## ordered Sr<sub>0.25</sub>Ca<sub>0.75</sub>Te<sub>0.5</sub>S<sub>0.5</sub> (Cmmm, No. 65)
vdW-DF-cx results
formation energy referenced to the Cmmm phases of SrCa<sub>3</sub>S<sub>4</sub> and SrCa<sub>3</sub>Te<sub>4</sub>: 97.96 meV/atom

## Hf2Cu2Si2AsP (P4mm)
GGA-PBEsol results
incompressibility: 148 GPa

## beta-Si<sub>3</sub>N<sub>4</sub>, applied [0001]–[11-20] shear of +1.12%
HSE results
theoretical E<sub>g</sub>: 5.8 eV
experimental value: unstrained Si3N4 (c (cubic), Fd-3m): band gap = 4.8 eV

## Hf<sub>4</sub>RhIn (P4/mmm, No. 123)
DFT-LDA results
mean density of states in a window of roughly ±0.2 eV centred on E<sub>F</sub>: 0.713 states/eV per atom